Na2Mn3SiO6 (#157) by r2SCAN+U => net magnetic moment μ 0.00 μB/atom
ScFeRh2Al2 (P4/mmm) by r²SCAN => calculated energy band gap 0.00 eV
Zn4SiN4 (#63) by r²SCAN => formation energy from the elements -0.34 eV per atom
NiIrTaTe2 (#62) by r2SCAN+rVV10 => formation energy from the elements -0.40 eV per atom